Computed values

With r2SCAN meta-GGA, we obtain for LiSc2Cr3O6(CO3)2 (R-3) a formation energy of -2.5 eV per atom.
With r2SCAN meta-GGA, we obtain for Mn5FeCo4 (P4/mmm) a density of 7.92 g/cm³, an energy above competing phases of 166 meV/atom, a cohesive energy of 4.03 eV/atom and a states at Fermi level of 0.65 per eV per atom.